the gas-phase dissociative electron attachment e⁻ + GeS2 → GeS⁻ + S; ωB97M-V//ωB97X-D3(BJ) (remark: not checked against measurements); reaction threshold energy from thermochemistry at 0 K: 2.03 eV
gas-phase ion-pair formation e⁻ + GaMe2(AsH3) → GaMe2⁻ + AsH3⁺ + e⁻; CCSD(T)//ωB97X-D3(BJ) (remark: not checked against measurements); reaction threshold energy from thermochemistry at 0 K: 8.85 eV
the gas-phase dissociative ionization e⁻ + SbH → Sb + H⁺ + 2 e⁻; r2SCAN-D4//ωB97X-D3(BJ) (remark: not checked against measurements); reaction threshold energy from thermochemistry at 0 K: 16.14 eV
gas-phase dissociative electron attachment e⁻ + SiMeI → SiI⁻ + CH3; CCSD(T)//ωB97X-D3(BJ) (remark: not checked against measurements); reaction threshold energy from thermochemistry at 0 K: 1.48 eV